First-principles data

crystal  system  functional  remark  result
a-HfO2 with a surface OH coverage of 6.7 per nm²  dichlorobis(cyclopentadienyl)hafnium adsorbed on a full inhibitor layer of butanethiol (bound by BuSH + OH* → C4H9S* + H2O; 3.3 per nm²), less one molecule per cell,, 1.19 nm² supercell  transition-state theory on HSE06-D3(BJ)//r2SCAN+rVV10  not checked against measurements; one patch of a glass that a learned potential made; with estimated vibrations  molecular desorption activation energy from the local Arrhenius slope at 250 °C 0.82 eV; log10 of the rate coefficient for molecular desorption in s⁻¹ at 150 °C 7.9; log10 of the rate coefficient for molecular desorption in s⁻¹ at 250 °C 9.8; log10 of the rate coefficient for molecular desorption in s⁻¹ at 350 °C 11.0
a-Al2O3 with a surface OH coverage of 7.2 per nm²  (benzene)(1,3-cyclohexadiene)ruthenium adsorbed, 1.11 nm² supercell  transition-state theory on ωB97M-V//r2SCAN+rVV10  not checked against measurements; includes a surface proton's move; one patch of a glass that a learned potential made; the slab has a lower form  molecular desorption activation energy from the local Arrhenius slope at 250 °C 0.96 eV; log10 of the rate coefficient for molecular desorption in s⁻¹ at 150 °C 6.1; log10 of the rate coefficient for molecular desorption in s⁻¹ at 250 °C 8.3; log10 of the rate coefficient for molecular desorption in s⁻¹ at 350 °C 9.8; log10 of the rate coefficient for molecular desorption in s⁻¹ at 450 °C 10.8
clean (110) surface of tungsten  bis(ethylbenzene)molybdenum adsorbed on a full inhibitor layer of butanethiol (bound by BuSH → C4H9* + S* + ½ H2; 2.7 per nm²), less one molecule per cell,, 1.48 nm² supercell  transition-state theory on rev-vdW-DF2//r2SCAN+rVV10  not checked against measurements; a structure isn't fully relaxed; with estimated vibrations  molecular desorption activation energy from the local Arrhenius slope at 250 °C 0.95 eV; log10 of the rate coefficient for molecular desorption in s⁻¹ at 150 °C 7.1; log10 of the rate coefficient for molecular desorption in s⁻¹ at 250 °C 9.3; log10 of the rate coefficient for molecular desorption in s⁻¹ at 350 °C 10.7
clean (111) surface of copper  bis(cyclopentadienyl)cobalt adsorbed on a full inhibitor layer of aniline (bound by aniline → C6H6N* + ½ H2; 5.4 per nm²), less one molecule per cell,, 1.48 nm² supercell  transition-state theory on r2SCAN+rVV10  not checked against measurements; with estimated vibrations  molecular desorption activation energy from the local Arrhenius slope at 250 °C 0.64 eV; log10 of the prefactor of molecular desorption in s⁻¹ at 250 °C 16.5; log10 of the rate coefficient for molecular desorption in s⁻¹ at 150 °C 8.9; log10 of the rate coefficient for molecular desorption in s⁻¹ at 250 °C 10.3; log10 of the rate coefficient for molecular desorption in s⁻¹ at 350 °C 11.3
a-SiO2 with a surface OH coverage of 4.1 per nm²  tricarbonyl(2,3-dimethylbutadiene)ruthenium adsorbed on a full inhibitor layer of trimethoxy(propyl)silane (bound by Si(nPr)(OMe)3 + H* → SiC5H13O2* + CH4O; 2.8 per nm²), less one molecule per cell,, 1.45 nm² supercell  transition-state theory on HSE06-D3(BJ)//r2SCAN+rVV10  not checked against measurements; one patch of a glass that a learned potential made; the slab has a lower form; with estimated vibrations  molecular desorption activation energy from the local Arrhenius slope at 250 °C 0.81 eV; log10 of the rate coefficient for molecular desorption in s⁻¹ at 150 °C 8.7; log10 of the rate coefficient for molecular desorption in s⁻¹ at 250 °C 10.6; log10 of the rate coefficient for molecular desorption in s⁻¹ at 350 °C 11.9
clean (110) surface of molybdenum  Mo(CO)6 adsorbed on a full inhibitor layer of acetylacetone (enol) (bound by Hacac → C5H7O2* + ½ H2; 3.3 per nm²), less one molecule per cell,, 1.54 nm² supercell  transition-state theory on optB88-vdW//r2SCAN+rVV10  not checked against measurements; with estimated vibrations  molecular desorption activation energy from the local Arrhenius slope at 250 °C 0.53 eV; log10 of the rate coefficient for molecular desorption in s⁻¹ at 150 °C 10.1; log10 of the rate coefficient for molecular desorption in s⁻¹ at 250 °C 11.3; log10 of the rate coefficient for molecular desorption in s⁻¹ at 350 °C 12.1
clean (100)-oriented TiN surface  bis(cyclopentadienyl)ruthenium adsorbed on a full inhibitor layer of acetylacetone (enol) (bound by Hacac → C5H7O2* + ½ H2; 3.4 per nm²), 1.78 nm² supercell  transition-state theory on rev-vdW-DF2//r2SCAN+rVV10  not checked against measurements; with estimated vibrations  molecular desorption activation energy from the local Arrhenius slope at 250 °C 0.39 eV; log10 of the rate coefficient for molecular desorption in s⁻¹ at 150 °C 11.6; log10 of the rate coefficient for molecular desorption in s⁻¹ at 250 °C 12.5; log10 of the rate coefficient for molecular desorption in s⁻¹ at 350 °C 13.1
amorphous Si3N4 with 4.3×10¹⁴ cm⁻² NH2 and 4.3×10¹⁴ cm⁻² NH  dicarbonyl(methylcyclopentadienyl)(nitrosyl)molybdenum adsorbed on a full inhibitor layer of acetylacetone (enol) (bound by Hacac + NH2* → C5H7O2* + NH3; 3.4 per nm²), 1.16 nm² supercell  transition-state theory on r2SCAN+rVV10  not checked against measurements; one patch of a glass that a learned potential made; the slab has a lower form; with estimated vibrations  molecular desorption activation energy from the local Arrhenius slope at 250 °C 0.53 eV; log10 of the prefactor of molecular desorption in s⁻¹ at 250 °C 17.9; log10 of the rate coefficient for molecular desorption in s⁻¹ at 150 °C 11.5; log10 of the rate coefficient for molecular desorption in s⁻¹ at 250 °C 12.8
bare Pt(111)  MoCl5 adsorbed on a full inhibitor layer of acetylacetone (enol) (bound by Hacac → C5H7O2* + ½ H2; 2.4 per nm²), less one molecule per cell,, 1.67 nm² cell  transition-state theory on optB88-vdW//r2SCAN+rVV10  not checked against measurements; its electronic state is in doubt; with estimated vibrations  molecular desorption activation energy from the local Arrhenius slope at 400 °C 2.29 eV; log10 of the rate coefficient for molecular desorption in s⁻¹ at 250 °C -3.9; log10 of the rate coefficient for molecular desorption in s⁻¹ at 400 °C 1.0; log10 of the rate coefficient for molecular desorption in s⁻¹ at 550 °C 4.1
hydroxylated m-ZrO2(-111) slab carrying 4.5 bridging OH per nm²  MoO2Cl2 adsorbed, 1.33 nm² supercell  transition-state theory on HSE06-D3(BJ)//r2SCAN+rVV10  not checked against measurements; includes a rearrangement of the surface  molecular desorption activation energy from the local Arrhenius slope at 250 °C 2.79 eV; log10 of the rate coefficient for molecular desorption in s⁻¹ at 150 °C -15.3; log10 of the rate coefficient for molecular desorption in s⁻¹ at 250 °C -8.9; log10 of the rate coefficient for molecular desorption in s⁻¹ at 350 °C -4.6; log10 of the rate coefficient for molecular desorption in s⁻¹ at 450 °C -1.5
Ru(0001) + (2×2)-O_hcp at θ = 1/4  MoO2Cl2 adsorbed, 1.01 nm² supercell  transition-state theory on optB88-vdW//r2SCAN+rVV10  not checked against measurements  molecular desorption activation energy from the local Arrhenius slope at 250 °C 1.93 eV; log10 of the rate coefficient for molecular desorption in s⁻¹ at 150 °C -5.2; log10 of the rate coefficient for molecular desorption in s⁻¹ at 250 °C -0.7; log10 of the rate coefficient for molecular desorption in s⁻¹ at 350 °C 2.2; log10 of the rate coefficient for molecular desorption in s⁻¹ at 450 °C 4.3
a-MoO3 with 4.1 OH/nm² (Mo native oxide model)  HfCl4 adsorbed on a full inhibitor layer of butylphosphonic acid (bound by BuPO3H2 + OH* → PC4H10O3* + H2O; 3.4 per nm²), less one molecule per cell,, 1.46 nm² supercell  transition-state theory on HSE06-D3(BJ)//r2SCAN+rVV10  not checked against measurements; one patch of a glass that a learned potential made; the reference layer relaxed to a lower form; with estimated vibrations  molecular desorption activation energy from the local Arrhenius slope at 250 °C 1.23 eV; log10 of the rate coefficient for molecular desorption in s⁻¹ at 150 °C 3.1; log10 of the rate coefficient for molecular desorption in s⁻¹ at 250 °C 6.0; log10 of the rate coefficient for molecular desorption in s⁻¹ at 350 °C 7.8